Calculated properties

AlGeTe (R-3m) by DD-RSH-CAM with spin-orbit coupling → calculated energy by which the lowest direct gap exceeds the band gap with the DD-RSH-CAM functional 0.00 eV
ScBC (P63/mmc, hexagonal) by r2SCAN meta-GGA → net magnetization 0.0 μB/atom
Sc2MgO (R-3m, rhombohedral) by r²SCAN+rVV10 → density 3.16 g/cm³, E_compound − E_competing phases 54 meV atom⁻¹, crystal binding energy relative to isolated atoms 4.88 eV per atom, density of states at the Fermi level 0.63 per eV per atom
Si2BAs (I-42d, tetragonal), Mg in an interstitial position (Mg_i) by a hydrogen-like model (on r²SCAN's band mass) (remark: a hydrogen-like estimate) → position of the defect's donor level below E_CBM 0.03 eV, deepest defect transition level, from the nearer of the VBM and CBM 0.12 eV
MgCoSi2 (Cmcm, orthorhombic), (010) facet, spin-paired calculation by r2SCAN meta-GGA → specific surface energy 1.4 J/m2
SbS (P-3m1, trigonal) by r²SCAN+D4 → enthalpy of formation -0.2 eV per atom
YSb3Te6 (R3m) by r2SCAN meta-GGA → volume 34 Å³/atom
ScRuP (P-62m, hexagonal) by r2SCAN meta-GGA → density 6.58 g/cm³, E_compound − E_competing phases -163 meV atom⁻¹, crystal binding energy relative to isolated atoms 5.86 eV per atom, density of states at the Fermi level 0.30 per eV per atom